wurtzite zinc(II) sulfide in P6<sub>3</sub>mc, P substituting for S (P<sub>S</sub>), 1 of 18 replaced by DFT (PBE) → lattice constant a 3.839 Å, cell length c 6.332 Å, average distance from the dopant site to its 4 nearest neighbors 2.324 Å, relative change in volume per atom 0.112 %